Computed values

According to DFT (LDA), the (110) surface of TiSnS4 (Imma) (7.5 Å film) has an electron affinity of 5.62 eV.
At the vdW-DF2 level, a (001) film of RbAgS3 (about 10 Å thick (on the ordered crystal's own axes), with Se for the outermost S) shows an electron affinity of 3.57 eV.
According to MS0, the (100) surface of Mg3SnSe4 (I-42m) (15.4 Å film) has an electron affinity of 5.43 eV.
At the DFT (LDA) level, a (11-20)-oriented surface of PbSe2Sn (R-3m) (8.5 Å film) shows an electron affinity of 3.94 eV.
According to r2SCAN+rVV10, a (010)-oriented surface of LiC2HO2 (P-1) (9.4 Å film) has an electron affinity of 3.23 eV.
At the DFT-HSE06 level, a (010)-oriented surface of AuSe3SrY (P21/m) (8.2 Å film) shows an electron affinity of 3.37 eV.
At the DFT-HSE06 level, a (11-20)-oriented surface of AsF6In (R-3) (11.4 Å film) shows an electron affinity of 3.34 eV.
At the HSEsol+SOC level, the (11-20) surface of SrNiH6 (R-3m) (4.7 Å film) shows an electron affinity of 2.56 eV.
At the AM05 level, a (010)-oriented surface of SeSr3Te2 (Immm) (13.0 Å film) shows an electron affinity of 2.02 eV.
According to optB86b-vdW, an ultrathin sheet of Bi2GeS4 (R-3m) (2 layers) has an electron affinity of 5.27 eV.
At the DFT-r2SCAN level, a (11-20) slab of BaF6Ni (about 11 Å thick) shows an electron affinity of 7.13 eV.
At the DFT-HSE06 level, a (100)-oriented surface of ramsdellite O2Ti (9.4 Å film) shows an electron affinity of 4.70 eV. Measurements on O2Ti (phase not stated) find an electron affinity of 4.2 eV (approximate, solar cell photoanode).
At the DFT (LDA) level, a (101)-oriented surface of Hg2S4Si (I-42m) (10.1 Å film) shows an electron affinity of 4.75 eV.
According to DFT-PBEsol, a (11-20)-oriented surface of Cl6CsLiSn (P312) (6.5 Å film) has an electron affinity of 4.36 eV.
According to HISS, a (11-20)-oriented surface of BaLaNO (R3m) (9.4 Å film) has an electron affinity of 0.99 eV.
At the HSEsol level, the (100) surface of Y2NBi (P4/nmm) (9.0 Å film) shows an electron affinity of 2.77 eV.